[LAK on r2SCAN geometries] reduced-density amorphous InGaZnO4 (ρ = 5.24 g cm⁻³), O atom (bonded to 2 In and 1 Ga at 1.81 to 2.10 Å), non-defective cell, melt-quench realization 5 (remark: such values missed their lab check; a learned potential made the glass; the sign means little, as η is near 1): quadrupole coupling C_Q of ¹⁷O = -3.87 MHz